Calculated properties

Q: What does r2SCAN meta-GGA give for Au1 In1 Se8 V4 (F-43m, #216)?
A: The net magnetic moment μ is 0.57 Bohr magnetons per atom.

Q: What does DFT-LDA give for D03 Fe<sub>3</sub>Ni?
A: The net magnetic moment μ is 2.10 Bohr magnetons per atom.

Q: What does PBE+U give for B2 Ni2 O6 Sr1 (I4/mcm, #140)?
A: The net magnetic moment μ is 0.00 Bohr magnetons per atom.

Task: estimate the GGA-PBEsol result for Co1 Fe2 (Fmmm, #69) (-3% biaxial strain in the (001) plane, other dimensions held).
Answer: net magnetic moment μ 2.22 Bohr magnetons per atom

Task: estimate the r2SCAN meta-GGA result for NbVO4 (Cmmm) (+0.75% uniaxial strain along [001]).
Answer: net magnetic moment μ 0.33 Bohr magnetons per atom

Task: estimate the PW91 result for O8 Ti2 V1 W1 (C2/m, #12) (-0.5% biaxial strain in the (010) plane).
Answer: net magnetic moment μ 0.22 Bohr magnetons per atom

Q: What does WC give for Heusler VMn<sub>2</sub>Al (Fm-3m, #225) (remark: doubtful)?
A: The net magnetic moment μ is 0.49 Bohr magnetons per atom.
Measurements on VMn2Al (Fm-3m) find a saturation moment per atom of 0.485 μB (L21, 5 K).

Q: What does GGA-PBEsol give for Nb1 O8 Ti3 (C222, #21)?
A: The net magnetic moment μ is 0.01 Bohr magnetons per atom.

Task: estimate the DFT-LDA result for Co1 Pd1 (P-6m2, #187) (+2.4% uniaxial strain along [11-20]).
Answer: net magnetic moment μ 1.09 Bohr magnetons per atom
When unstrained Co1 Pd1 (phase not stated) is measured, the saturation moment per atom is 1.16 μB.

Q: What does GGA-PBE give for C4 Ta3 V3 (P-3m1, #164) (at 5 GPa)?
A: The net magnetic moment μ is 0.16 Bohr magnetons per atom.

Task: estimate the GGA-PBE result for tetragonal rutile VO<sub>2</sub> (+3% uniaxial strain along [100], other dimensions held).
Answer: net magnetic moment μ 0.33 Bohr magnetons per atom

Q: What does r2SCAN meta-GGA give for TaCrMoC3 (P3m1)?
A: The net magnetic moment μ is 0.34 Bohr magnetons per atom.

Task: estimate the r2SCAN meta-GGA result for Co2 Cu1 (I4/mmm, #139).
Answer: net magnetic moment μ 1.18 Bohr magnetons per atom

Q: What does r2SCAN+rVV10 give for Mg2LaNi9 (R-3m) (+1% biaxial strain in the (0001) plane)?
A: The net magnetic moment μ is 0.27 Bohr magnetons per atom.

Q: What does GGA-PBE give for Fe3 Mn1 (C2/m, #12) (+2% biaxial strain in the (001) plane, other dimensions held) (remark: doubtful)?
A: The net magnetic moment μ is 0.88 Bohr magnetons per atom.

Task: estimate the GGA-PBE result for GdHgPb (P63/mmc).
Answer: net magnetic moment μ 2.39 Bohr magnetons per atom

Q: What does WC give for Fe3C (Pnma) (+1.5% biaxial strain in the (100) plane)?
A: The net magnetic moment μ is 1.25 Bohr magnetons per atom.
When unstrained Fe3C (cementite, Pnma) is measured, the saturation moment per atom is 1.2 μB (291 K, average per Fe atom at 18 C).

Q: What does vdW-DF-cx give for Co2 Ge1 Zn1 (Fm-3m, #225) (on the lattice of FeCo2Ge)?
A: The net magnetic moment μ is 0.02 Bohr magnetons per atom.

Task: estimate the AM05+U result for Bi1 Dy1 Pt1 (F-43m, #216) (+0.5% biaxial strain in the (001) plane) (remark: doubtful: the cells may be in different spin or electronic states, so their differences needn't come from the stated change).
Answer: net magnetic moment μ 1.67 Bohr magnetons per atom

Task: estimate the GGA-PBE result for Au1 Cs2 F6 Ni1 (Fm-3m, #225).
Answer: net magnetic moment μ 0.10 Bohr magnetons per atom

Q: What does GGA-PBEsol give for Gd1 Pd1 (Cmcm, #63) (-1.5% uniaxial strain along [010])?
A: The net magnetic moment μ is 3.59 Bohr magnetons per atom.

Task: estimate the GGA-PBE result for Mn3IrP (P-4m2).
Answer: net magnetic moment μ 0.00 Bohr magnetons per atom

Task: estimate the PBE+U result for Cu1 F5 K1 Ni1 (Imma, #74).
Answer: net magnetic moment μ 0.12 Bohr magnetons per atom

Task: estimate the WC result for B2 CoFe (Pm-3m) (+3% uniaxial strain along [111]).
Answer: net magnetic moment μ 2.23 Bohr magnetons per atom
Experimentally, unstrained CoFe (CuZn type, Pm-3m) has a saturation moment per atom of 2.35 μB (0 K, ordered state).